Computed values

* GaN (gallium nitride), pair made of a zinc-on-gallium substitution and a fluorine interstitial defect, ground-state configuration in each charge state: DFT-HSE06 (remark: not checked against measurements) relaxation volume (charge 0) 11.8 Å³, slope of the formation energy with tensile biaxial strain in the (001) plane (charge 0) -264 meV/%, slope of the formation energy with tensile strain under uniaxial stress along [100] (charge 0, minimum over orientations) -139 meV/%, slope of the formation energy with tensile strain under uniaxial stress along [100] (charge 0, maximum over orientations) -35 meV/%
* GaAs (gallium arsenide), rhenium-on-gallium substitution, ground-state configuration in each charge state: DFT-HSE06 relaxation volume (charge 0) -1.2 Å³, slope of the formation energy with tensile biaxial strain in the (001) plane (charge 0) 6 meV/%, slope of the formation energy with tensile strain under uniaxial stress along [110] (charge 0) 3 meV/%
* alpha-Al2O3, pair made of a hafnium-on-aluminum substitution and a zinc-on-aluminum substitution, ground-state configuration in each charge state: DFT-r2SCAN (remark: not checked against measurements) relaxation volume (charge 0) 15.4 Å³, slope of the formation energy with tensile biaxial strain in the (001) plane (charge 0) -437 meV/%, slope of the formation energy with tensile strain under uniaxial stress along [100] (charge 0) -154 meV/%